Simulation summary

Crystal & System & Functional & Remark & Result \\
\hline
tetragonal (P42/nmc) ZrO2 with Al on 18.8% of the cation sites and compensating vacancies on 4.69% of the O sites & stress-free, one quasi-random Zr26Al6O61 cell & DFT-PBEsol & the same calculation in r2SCAN+rVV10 missed its lab check; the tetragonal cell is distorted, and is tetragonal only on average & tr(ε^S)/3 (static, relative) 27.2; lowest eigenvalue of the clamped static dielectric tensor 21.8; intermediate principal value of the clamped static dielectric tensor 28.2; highest principal component of the static clamped-strain permittivity 31.5 \\
Y,Ta-codoped polar orthorhombic HfO$_2$ (Pca2₁) with 3.12% Y and 3.12% Ta on the cation sites & no applied stress, one SQS realization with cell contents Hf$_{30}$YTaO$_{64}$ & DFT-r2SCAN & - & tr(ε^S)/3 (static, relative) 22.0; static k value along the long a-axis at fixed strain 19.5; κ along b (static, fixed strain) 24.1; clamped static relative permittivity along the polar axis c 22.4 \\
Zn/W co-doped tetragonal ZrO$_2$ (P42/nmc) with 3.12% Zn and 3.12% W on the cation sites & no applied stress, one SQS realization with cell contents Zr$_{30}$ZnWO$_{64}$ & DFT-PBEsol & the same calculation in r2SCAN+rVV10 missed its lab check & tr(ε^S)/3 (static, relative) 53.0; lowest eigenvalue of the clamped static dielectric tensor 20.7; intermediate principal value of the clamped static dielectric tensor 67.7; highest principal component of the static clamped-strain permittivity 70.7 \\
Te-doped t-HfO$_2$ (P42/nmc, 6.25% Te on cation sites) & no applied stress, one SQS realization with cell contents Hf$_{30}$Te$_2$O$_{64}$ & DFT (LDA) & the same calculation in r2SCAN+rVV10 missed its lab check; the tetragonal cell is distorted, and is tetragonal only on average & tr(ε^S)/3 (static, relative) 35.8; lowest eigenvalue of the clamped static dielectric tensor 22.6; intermediate principal value of the clamped static dielectric tensor 36.2; highest principal component of the static clamped-strain permittivity 48.6 \\
monoclinic (P21/c) Hf0.5Zr0.5O2 with Se on 3.12% of the anion sites & no applied stress, one SQS realization with cell contents Hf$_{16}$Zr$_{16}$O$_{62}$Se$_2$ & DFT-r2SCAN & - & tr(ε^S)/3 (static, relative) 20.7; lowest eigenvalue of the clamped static dielectric tensor 16.8; intermediate principal value of the clamped static dielectric tensor 22.1; highest principal component of the static clamped-strain permittivity 23.2 \\
baddeleyite-type ZrO$_2$ (P21/c) containing compensating V_O on 3.12% of the O sublattice and 6.25% Sr (cation basis) that fills in turn neighboring cation planes whose normal is the polar phase's b axis & variable-cell relaxation to zero stress, Zr$_{30}$Sr$_2$O$_{62}$ supercell & DFT-PBEsol & - & tr(ε^S)/3 (static, relative) 20.8; lowest eigenvalue of the clamped static dielectric tensor 17.4; intermediate principal value of the clamped static dielectric tensor 22.1; highest principal component of the static clamped-strain permittivity 23.0 \\
Hf$_{0.5}$Zr$_{0.5}$O$_2$:Mn (Pca2₁, 3.12% cation-site substitution, 1.56% of O sites vacant for charge balance) & no applied stress, one SQS realization with cell contents Zr$_{16}$Hf$_{15}$MnO$_{63}$ & DFT-r2SCAN & - & tr(ε^S)/3 (static, relative) 23.6; static k value along the long a-axis at fixed strain 20.4; κ along b (static, fixed strain) 25.1; clamped static relative permittivity along the polar axis c 25.2 \\
samarium-doped HfO$_2$, monoclinic P21/c polymorph, 6.25% cation-site substitution, 1.56% of O sites vacant as compensation & no applied stress, one SQS realization with cell contents Hf$_{30}$Sm$_2$O$_{63}$ & DFT-PBEsol & - & tr(ε^S)/3 (static, relative) 18.2; lowest eigenvalue of the clamped static dielectric tensor 15.3; intermediate principal value of the clamped static dielectric tensor 18.6; highest principal component of the static clamped-strain permittivity 20.5 \\
t-ZrO$_2$ (space group P42/nmc) co-doped with 6.25% La and 3.12% Si on cation sites plus 1.56% compensating V_O per O site & no applied stress, one SQS realization with cell contents Zr$_{29}$La$_2$SiO$_{63}$ & DFT-r2SCAN & the same calculation in r2SCAN+rVV10 missed its lab check & tr(ε^S)/3 (static, relative) 39.5; lowest eigenvalue of the clamped static dielectric tensor 21.7; intermediate principal value of the clamped static dielectric tensor 48.0; highest principal component of the static clamped-strain permittivity 48.7 \\
polar orthorhombic (Pca21) Hf0.5Zr0.5O2 with Ca on 3.12% of the cation sites and compensating vacancies on 1.56% of the O sites & (111) film at -1% biaxial strain, one quasi-random Zr16Hf15CaO63 cell & DFT-r2SCAN & not checked against measurements & tr(ε^S)/3 (static, relative) 23.1; out-of-plane static dielectric constant at fixed strain 24.2; direction-averaged optical permittivity 4.82; static k value along the long a-axis at fixed strain 20.0; κ along b (static, fixed strain) 24.4; clamped static relative permittivity along the polar axis c 25.0 \\
beryllium-doped tetragonal ZrO$_2$ (space group P42/nmc) with Be on 3.12% of its cation sites and compensating vacancies on 1.56% of its O sites & no applied stress, one SQS realization with cell contents Zr$_{31}$BeO$_{63}$ & DFT-HSE06 & the same calculation in r2SCAN+rVV10 missed its lab check; the tetragonal cell is distorted, and is tetragonal only on average; the cell is held, and may deform if free & tr(ε^S)/3 (static, relative) 33.8; lowest eigenvalue of the clamped static dielectric tensor 21.8; intermediate principal value of the clamped static dielectric tensor 36.4; highest principal component of the static clamped-strain permittivity 43.3 \\
tetragonal (P42/nmc) ZrO2 with Ti on 37.5% of the cation sites & stress-free, one quasi-random Zr20Ti12O64 cell & DFT-HSE06 & the same calculation in r2SCAN+rVV10 missed its lab check; the tetragonal cell is distorted, and is tetragonal only on average & tr(ε^S)/3 (static, relative) 43.6; lowest eigenvalue of the clamped static dielectric tensor 21.5; intermediate principal value of the clamped static dielectric tensor 47.8; highest principal component of the static clamped-strain permittivity 61.6 \\
tetragonal (P42/nmc) Hf0.5Zr0.5O2 with Be on 6.25% of the cation sites and compensating vacancies on 3.12% of the O sites & stress-free, one quasi-random Hf15Zr15Be2O62 cell & DFT-HSE06 & the same calculation in r2SCAN+rVV10 missed its lab check; the tetragonal cell is distorted, and is tetragonal only on average; functionals disagree widely & tr(ε^S)/3 (static, relative) 23.5; lowest eigenvalue of the clamped static dielectric tensor 17.8; intermediate principal value of the clamped static dielectric tensor 24.5; highest principal component of the static clamped-strain permittivity 28.2 \\
Ge-doped rutile TiO$_2$ (7 Ge replacing Ti in 8 formula units) & one quasi-random cell, stress-free, space group Immm, the ideal rutile cell's axes a ≤ b, single domain at 0 K and fixed strain & r2SCAN+rVV10 with PBEsol's Born charges and ε∞ & this method missed its lab check; undoped rutile TiO2 comes out much too soft & average static dielectric constant 16.8; static ε$_r$ (E ∥ a) 18.4; b-axis static k value 18.4; static dielectric constant along c 13.7 \\
Al,Ti-codoped m-Hf$_{0.5}$Zr$_{0.5}$O$_2$ (P21/c), 12.5% Al and 6.25% Ti per cation site, compensating V_O on 3.12% of O sites & no applied stress, one SQS realization with cell contents Hf$_{13}$Zr$_{13}$Al$_4$Ti$_2$O$_{62}$ & r2SCAN+rVV10 & - & tr(ε^S)/3 (static, relative) 18.6; lowest eigenvalue of the clamped static dielectric tensor 15.9; intermediate principal value of the clamped static dielectric tensor 18.9; highest principal component of the static clamped-strain permittivity 20.9 \\
anatase cell of 8 TiO$_2$ units with aluminum replacing 1 of the titanium atoms and 1 Li in the interstices & lowest-energy configuration in the search, zero-stress geometry, symmetry P222, a ≤ b along the parent anatase axes, single-domain crystal at constant strain, 0 K & r2SCAN+rVV10 with PBEsol's Born charges and ε∞ & this method missed its lab check & average static dielectric constant 48.1; static ε$_r$ (E ∥ a) 56.0; b-axis static k value 56.0; static dielectric constant along c 32.2 \\
(Al, Ta) co-doped monoclinic HfO$_2$ (P21/c) with 6.25% Al and 6.25% Ta on the cation sites & lattice-matched to the polar phase's (001) plane under 0% biaxial strain, own minimum-energy orientation, cation disorder from a single Hf$_{28}$Al$_2$Ta$_2$O$_{64}$ SQS & DFT (LDA) & not checked against measurements & tr(ε^S)/3 (static, relative) 18.3; static ε^S$_{33}$ in the film frame, long axis along the normal and twofold axis in the plane 15.1; direction-averaged optical permittivity 5.02; lowest eigenvalue of the clamped static dielectric tensor 14.9; intermediate principal value of the clamped static dielectric tensor 19.8; highest principal component of the static clamped-strain permittivity 20.1 \\
tetragonal (P42/nmc) HfO2 with Sn on 6.25% of the cation sites & clamped to the polar phase's (111) plane at +2% biaxial strain, in its own lowest orientation, one quasi-random Hf30Sn2O64 cell & DFT-r2SCAN & the same calculation in r2SCAN+rVV10 missed its lab check; the tetragonal cell is distorted, and is tetragonal only on average & tr(ε^S)/3 (static, relative) 44.9; out-of-plane static permittivity at fixed strain, fourfold axis about 55° from the film normal 28.6; lowest eigenvalue of the clamped static dielectric tensor 17.3; intermediate principal value of the clamped static dielectric tensor 35.3; highest principal component of the static clamped-strain permittivity 82.1 \\
La,Al-codoped polar orthorhombic (Pca2_1) Hf$_{0.5}$Zr$_{0.5}$O$_2$ with La on 3.12% and Al on 3.12% of the cation sites and compensating vacancies on 1.56% of the O sites & no applied stress, one SQS realization with cell contents Hf$_{15}$Zr$_{15}$LaAlO$_{63}$ & DFT-r2SCAN & - & tr(ε^S)/3 (static, relative) 23.9; static k value along the long a-axis at fixed strain 21.5; κ along b (static, fixed strain) 24.8; clamped static relative permittivity along the polar axis c 25.6 \\
(Y, Mo) co-doped monoclinic ZrO$_2$ (P21/c) with 12.5% Y and 6.25% Mo on the cation sites & no applied stress, one SQS realization with cell contents Zr$_{26}$Y$_4$Mo$_2$O$_{64}$ & DFT (LDA) & - & tr(ε^S)/3 (static, relative) 20.8; lowest eigenvalue of the clamped static dielectric tensor 16.7; intermediate principal value of the clamped static dielectric tensor 21.8; highest principal component of the static clamped-strain permittivity 23.9 \\
Gd,Si-codoped m-ZrO$_2$ (P21/c), 12.5% Gd and 6.25% Si per cation site, compensating V_O on 3.12% of O sites & no applied stress, one SQS realization with cell contents Zr$_{26}$Gd$_4$Si$_2$O$_{62}$ & DFT-PBEsol & - & tr(ε^S)/3 (static, relative) 20.4; lowest eigenvalue of the clamped static dielectric tensor 17.9; intermediate principal value of the clamped static dielectric tensor 20.4; highest principal component of the static clamped-strain permittivity 22.8 \\
polar orthorhombic (Pca2_1) Hf$_{0.5}$Zr$_{0.5}$O$_2$, Si on 3.12% of cation sites, uncompensated O vacancies on 1.56% of O sites & no applied stress, one SQS realization with cell contents Zr$_{16}$Hf$_{15}$SiO$_{63}$ & DFT-r2SCAN & not checked against measurements & tr(ε^S)/3 (static, relative) 23.6; direction-averaged optical permittivity 4.97; static k value along the long a-axis at fixed strain 20.7; κ along b (static, fixed strain) 25.1; clamped static relative permittivity along the polar axis c 25.1 \\
a (001) superlattice of rutile TiO2 and HfO2 & 1 and 1 cation planes in turn, stress-free, space group Cmm2, the ideal rutile cell's axes a ≤ b, single domain at 0 K and fixed strain & r2SCAN+rVV10 with PBEsol's Born charges and ε∞ & this method missed its lab check; the cell is polar, so this may be a frozen ferroelectric's response; undoped rutile TiO2 comes out much too soft & average static dielectric constant 34.2; out-of-plane ε$_s$ 30.3; static ε$_r$ (E ∥ a) 36.2; b-axis static k value 36.2; static dielectric constant along c 30.3 \\
erbium-doped tetragonal HfO$_2$ (space group P42/nmc) with Er on 6.25% of its cation sites and compensating vacancies on 1.56% of its O sites & lattice-matched to the polar phase's (111) plane under +2% biaxial strain, own minimum-energy orientation, cation disorder from a single Hf$_{30}$Er$_2$O$_{63}$ SQS & DFT (LDA) & the same calculation in r2SCAN+rVV10 missed its lab check; the tetragonal cell is distorted, and is tetragonal only on average & tr(ε^S)/3 (static, relative) 26.7; out-of-plane static permittivity at fixed strain, fourfold axis about 55° from the film normal 23.4; lowest eigenvalue of the clamped static dielectric tensor 19.9; intermediate principal value of the clamped static dielectric tensor 27.3; highest principal component of the static clamped-strain permittivity 32.8 \\
Ga/F co-doped SrTiO$_3$ perovskite (1 Ga replacing Ti and 1 F replacing O per 4 f.u.) & most stable configuration found, fully relaxed, Pm symmetry, pseudocubic a ≤ b ≤ c, clamped single-domain values at 0 K & DFT (LDA) & the same calculation in r2SCAN+rVV10 missed its lab check; the cell is polar, so this may be a frozen ferroelectric's response; omits the quantum motion that keeps real SrTiO3 non-polar & average static dielectric constant 76.2; static ε$_r$ (E ∥ a) 67.4; b-axis static k value 58.6; static dielectric constant along c 103 \\
rutile TiO$_2$ codoped with 1 Y_Ti and 1 Ta_Ti per 8 f.u. & most stable arrangement identified, unstressed, Cm (No. 8), ideal rutile frame with a ≤ b, mechanically clamped monodomain at 0 K & DFT-PBEsol & the same calculation in r2SCAN+rVV10 missed its lab check; a very soft mode makes the permittivity uncertain along one axis; the cell is polar, so this may be a frozen ferroelectric's response; undoped rutile TiO2 comes out much too soft & average static dielectric constant 191; static ε$_r$ (E ∥ a) 236; b-axis static k value 236; static dielectric constant along c 102 \\
perovskite NaTaO3 & (001) film at -1% biaxial strain, space group Pnma, pseudocubic axes a ≤ b, single domain at 0 K and fixed strain & DFT-PBEsol & the same calculation in r2SCAN+rVV10 missed its lab check; the soft mode is very sensitive to the pseudopotentials & average static dielectric constant 167; total (electronic + ionic) out-of-plane dielectric constant 280; static ε$_r$ (E ∥ a) 110; b-axis static k value 110; static dielectric constant along c 280 \\
ZrO$_2$:Sm (Pca2₁, 12.5% cation-site substitution, 3.12% of O sites vacant for charge balance) & no applied stress, one SQS realization with cell contents Zr$_{28}$Sm$_4$O$_{62}$ & DFT-HSE06 & a more distorted form of the stress-free polar phase is lower & tr(ε^S)/3 (static, relative) 26.4; static k value along the long a-axis at fixed strain 20.8; κ along b (static, fixed strain) 26.5; clamped static relative permittivity along the polar axis c 31.8 \\
HfO$_2$:Ca (Pca2₁, 6.25% cation-site substitution, 3.12% of O sites vacant for charge balance) & (111)-oriented film at -2% biaxial strain, single Hf$_{30}$Ca$_2$O$_{62}$ special quasirandom structure & DFT-r2SCAN & not checked against measurements & tr(ε^S)/3 (static, relative) 20.5; out-of-plane static dielectric constant at fixed strain 22.7; direction-averaged optical permittivity 4.59; static k value along the long a-axis at fixed strain 18.4; κ along b (static, fixed strain) 20.8; clamped static relative permittivity along the polar axis c 22.3 \\
anatase TiO$_2$:Sc,Ta (1 Sc and 1 Ta at Ti sites, 8-formula-unit cell) & energetically most favorable arrangement found, stress-free cell (P$\bar{4}$2m), referred to ideal anatase axes with a ≤ b, mechanically clamped single-domain response at 0 K & r2SCAN+rVV10 with PBEsol's Born charges and ε∞ & this method missed its lab check & average static dielectric constant 63.7; static ε$_r$ (E ∥ a) 84.8; b-axis static k value 84.8; static dielectric constant along c 21.7 \\
polar o-ZrO$_2$ with 3.12% of the cations replaced by Sn & no applied stress, one SQS realization with cell contents Zr$_{31}$SnO$_{64}$ & r2SCAN+rVV10 & - & tr(ε^S)/3 (static, relative) 25.0; static k value along the long a-axis at fixed strain 21.1; κ along b (static, fixed strain) 26.7; clamped static relative permittivity along the polar axis c 27.1 \\
Hf$_{0.5}$Zr$_{0.5}$O$_2$:Y (Pca2₁, 12.5% cation-site substitution, 3.12% of O sites vacant for charge balance) & (111)-oriented film at -2% biaxial strain, single Hf$_{14}$Zr$_{14}$Y$_4$O$_{62}$ special quasirandom structure & DFT-PBEsol & not checked against measurements & tr(ε^S)/3 (static, relative) 24.2; out-of-plane static dielectric constant at fixed strain 25.0; direction-averaged optical permittivity 5.15; static k value along the long a-axis at fixed strain 20.8; κ along b (static, fixed strain) 24.8; clamped static relative permittivity along the polar axis c 26.9 \\